Formula; Symmetry; Case; Method; Remark; Substitution energy [eV]
MnFe₂Ge₃; Cmmm, no. 65; Al-for-Ge substitution (site 2 of 2), 1 out of 18; GGA-PBEsol; -; -0.23
tantalum disilicide (TaSi₂); P3₂12, no. 153; Mn-for-Ta substitution, 1 out of 9; SCAN+rVV10; doubtful: it includes the strain energy of another functional's geometry; 1.45
Cu₃AsS₄; P4̄3m, no. 215; P-for-As substitution, 1 out of 4; r²SCAN; -; -0.45
Chevrel-phase Mo₃Te₄; -; P-for-Te substitution (3-fold site), 1 out of 16; r2SCAN+SOC; -; 0.97
Sr₂GeSe₄; Ama2, no. 40; Bi-for-Se substitution (3-fold site), 1 out of 16; r2SCAN+rVV10; -; 2.49
CZTS (Cu₂ZnSnS₄); I4̄2m, no. 121; Rh-for-Sn substitution, 1 out of 5; HSE; doubtful: a missing or small moment may come from starting with too little spin, or none; 2.12
IrGe4; P3121; Mg substituting for Ge (site 2 of 3), 1 in 24; r²SCAN; -; 0.08
HfPd₉Sn₂; P4/mmm, no. 123; Sb-for-Sn substitution, 1 out of 4; r²SCAN; -; 0.56